Simulation summary

Q: What does TM give for BaBiPS4 in C2/m (on the lattice of BaBiBS4)?
A: The electronic DOS in a window of about ±0.4 eV centered on the Fermi energy is 0.201 states/eV per atom.

Task: estimate the vdW-DF3-opt2 result for C4N5O3 in P-1 (at a pressure of 4.5 GPa).
Answer: electronic DOS in a window of about ±0.4 eV centered on the Fermi energy 0.185 states/eV per atom

Task: estimate the r2SCAN result for TaW4MoC6 in P3m1 (lattice fixed to that of TaW4MoN6).
Answer: electronic DOS in a window of about ±0.4 eV centered on the Fermi energy 0.264 states/eV per atom

Q: What does r2SCAN+rVV10 give for MoNbSeTe3 in P3m1 (lattice fixed to that of MoVSeTe3)?
A: The electronic DOS in a window of about ±0.4 eV centered on the Fermi energy is 0.328 states/eV per atom, the near-EF spin polarization is -20.07 % and the maximum spin magnetic moment on a single atom is 0.594 Bohr magnetons.

Q: What does PBEsol give for WTiSn2Se8 in C2/m (+1% biaxial strain in the (001) plane, other dimensions held) (remark: doubtful: the average over energy may be far from the value at the Fermi level itself, and can even change the other way)?
A: The electronic DOS in a window of about ±0.4 eV centered on the Fermi energy is 0.474 states/eV per atom.

Task: estimate the r2SCAN+D3(BJ) result for V2Pt3S4Se6 in P3m1 (-0.75% (0001) biaxial strain).
Answer: electronic DOS in a window of about ±0.4 eV centered on the Fermi energy 0.422 states/eV per atom, near-EF spin polarization 66.77 %, maximum spin magnetic moment on a single atom 1.460 Bohr magnetons, E_strain 0.798 meV per atom and mean biaxial stress (tension positive) -0.964 GPa

Q: What does r2SCAN give for MnFe8Pd2Ni in Pmm2?
A: The electronic DOS in a window of about ±0.4 eV centered on the Fermi energy is 0.741 states/eV per atom, the near-EF spin polarization is -58.70 % and the maximum spin magnetic moment on a single atom is 3.196 Bohr magnetons.

Task: estimate the HISS+SOC result for ordered Ta0.5Nb0.5WCo4 in P3m1 ([1-100] axis strained uniaxially by -1.5%).
Answer: electronic DOS in a window of about ±0.4 eV centered on the Fermi energy 0.621 states/eV per atom

Task: estimate the r2SCAN result for C4H10Br2AuN10 in P-1.
Answer: electronic DOS in a window of about ±0.4 eV centered on the Fermi energy 0.104 states/eV per atom

Q: What does rev-vdW-DF2 give for VSn2TaTe7Se in Pm (at 4 GPa)?
A: The electronic DOS in a window of about ±0.4 eV centered on the Fermi energy is 0.508 states/eV per atom.

Q: What does r2SCAN give for W3Ti2Si2C7 in R3m (at a pressure of 6 GPa) (remark: doubtful: the average over energy may be far from the value at the Fermi level itself, and can even change the other way)?
A: The electronic DOS in a window of about ±0.4 eV centered on the Fermi energy is 0.368 states/eV per atom.

Task: estimate the r2SCAN result for RuZr5N5 in C2/m ([100] axis strained uniaxially by +1.5%).
Answer: electronic DOS in a window of about ±0.4 eV centered on the Fermi energy 0.521 states/eV per atom and uniaxial stress (tension positive) 2.662 GPa

Q: What does r2SCAN give for Li7Mg5Ni4Ag2 in Cm (+0.5% (001) biaxial strain)?
A: The electronic DOS in a window of about ±0.4 eV centered on the Fermi energy is 0.396 states/eV per atom, the E_strain is 0.246 meV per atom and the mean biaxial stress (tension positive) is 0.524 GPa.

Task: estimate the HISS result for MnGa2Al6 in P-6.
Answer: electronic DOS in a window of about ±0.4 eV centered on the Fermi energy 0.175 states/eV per atom

Task: estimate the MS-B86bl result for Pb2CdSnTe4 in I4/mmm (remark: doubtful).
Answer: electronic DOS in a window of about ±0.4 eV centered on the Fermi energy 0.174 states/eV per atom

Q: What does PBEsol give for L10 MnGa in P4/mmm (remark: not the ground state)?
A: The electronic DOS in a window of about ±0.4 eV centered on the Fermi energy is 1.375 states/eV per atom, the maximum spin magnetic moment on a single atom is 2.262 Bohr magnetons, the magneto-crystalline anisotropy energy per atom (positive values indicate an easy axis) is -0.011 meV per atom, the magnetocrystalline anisotropy constant K (K > 0 for an easy axis) is -0.134 MJ/m³ and the orbital magnetic moment of the most magnetic element is 0.037 Bohr magnetons.
In the lab, MnGa (L1_0, P4/mmm) shows a magnetic anisotropy constant of 2.17 MJ/m³ (perpendicular anisotropy, highest reported value).

Task: estimate the r2SCAN+SOC result for La4Pd3Rh in Cm (ordered variant in Cm).
Answer: electronic DOS in a window of about ±0.4 eV centered on the Fermi energy 0.663 states/eV per atom

Task: estimate the AM05 result for Ca2PtRhSi2 in P21/m (+1.5% biaxial strain in the (001) plane).
Answer: electronic DOS in a window of about ±0.4 eV centered on the Fermi energy 0.572 states/eV per atom

Q: What does LDA give for Ga2AlN2Sb in P63mc (remark: doubtful)?
A: The electronic DOS in a window of about ±0.4 eV centered on the Fermi energy is 0.197 states/eV per atom.

Task: estimate the PBEsol result for In6C3N2 in R-3m.
Answer: electronic DOS in a window of about ±0.4 eV centered on the Fermi energy 0.115 states/eV per atom, isotropic shear modulus μ (Hill approximation) 49.55 GPa, polycrystalline Young's modulus (Hill) 129.6 GPa, C11 189.7 GPa, C12 100.1 GPa and C13 63.08 GPa

Q: What does HSE06 give for La2NiAlO6 in R-3 (ISPIN = 1)?
A: The electronic DOS in a window of about ±0.4 eV centered on the Fermi energy is 0.283 states/eV per atom.

Task: estimate the MS-B86bl result for Sn5SiGe6 in P3m1 (-1% (0001) biaxial strain).
Answer: electronic DOS in a window of about ±0.4 eV centered on the Fermi energy 0.069 states/eV per atom

Task: estimate the LDA result for BaSr3Au4Pb4 in C2/m (on the lattice of BaSr3Au4Sn4) (remark: doubtful: it relaxed to a cell whose proportions differ from the given one's by over 8%).
Answer: electronic DOS in a window of about ±0.4 eV centered on the Fermi energy 0.484 states/eV per atom

Q: What does PBEsol give for PdAgCuO4 in Imma (+0.5% (001) biaxial strain)?
A: The electronic DOS in a window of about ±0.4 eV centered on the Fermi energy is 0.483 states/eV per atom, the E_strain is 0.177 meV per atom and the mean biaxial stress (tension positive) is 0.612 GPa.

Q: What does LDA give for Hf2CN in P4/mmm?
A: The electronic DOS in a window of about ±0.4 eV centered on the Fermi energy is 0.211 states/eV per atom.

Task: estimate the optB88-vdW result for ordered HfZrMo0.75W0.25Ir in P-43m.
Answer: electronic DOS in a window of about ±0.4 eV centered on the Fermi energy 0.763 states/eV per atom

Task: estimate the BEEF-vdW result for HfSnTe4 in P-3m1.
Answer: electronic DOS in a window of about ±0.4 eV centered on the Fermi energy 0.381 states/eV per atom

Q: What does r2SCAN give for ordered La4AsTe2Se0.5S0.5 in C2/m?
A: The electronic DOS in a window of about ±0.4 eV centered on the Fermi energy is 0.475 states/eV per atom, the isotropic shear modulus μ (Hill approximation) is 34.88 GPa, the polycrystalline Young's modulus (Hill) is 88.54 GPa, the VRH Poisson's ratio is 0.270, the longitudinal wave speed cL in a polycrystal is 4.203 km s⁻¹ and the transverse sound velocity vt of the polycrystalline aggregate is 2.361 km s⁻¹.

Q: What does PBEsol give for ScAg2O4 in I41/a (-2% (001) biaxial strain) (remark: doubtful: the average over energy may be far from the value at the Fermi level itself, and can even change the other way)?
A: The electronic DOS in a window of about ±0.4 eV centered on the Fermi energy is 0.496 states/eV per atom.

Q: What does WC give for Mo2ZnO4 in Fd-3m ([110] axis strained uniaxially by +1.5%)?
A: The electronic DOS in a window of about ±0.4 eV centered on the Fermi energy is 0.511 states/eV per atom.

Q: What does PBEsol give for Sr2Fe3O5 in Cmmm (alternating spin-up and spin-down (001) planes)?
A: The electronic DOS in a window of about ±0.4 eV centered on the Fermi energy is 0.684 states/eV per atom, the maximum spin magnetic moment on a single atom is 2.575 Bohr magnetons and the relative energy vs. the run started from ferromagnetic order is 88.88 meV per Fe atom.

Q: What does r2SCAN give for ordered NbMo0.5W0.5Se5 in P-4m2?
A: The electronic DOS in a window of about ±0.4 eV centered on the Fermi energy is 0.426 states/eV per atom.